DFT results

| Crystal | Symmetry | System | experiment | Method | Result |
|---|---|---|---|---|---|
| 2H-WS2 | P63/mmc | at 0.5 GPa | WS2 (P63/mmc) at ambient pressure: band gap = 1.4 eV (bulk, indirect) | rev-vdW-DF2 | calculated bandgap 0.92 eV |
| Re3Te2Se2Br | - | isolated sheet | - | HSE06@PBE | calculated minimum direct band gap 1.710 eV |
| MnSb2Se2Te2 | - | isolated sheet | - | DFT (PBE) | mean nearest-neighbour distance 2.843 angstrom; vertical height h between the lowest and highest atoms 10.41 angstrom; lattice constant a 4.157 angstrom; ⟨dNN⟩ (Sb site, 3-fold coordination) 2.812 angstrom |
| SrSnHf2O6 | P4/mmm | at 4 GPa | - | DFT (PBEsol) | cell volume per atom 13.4 Å³ per atom |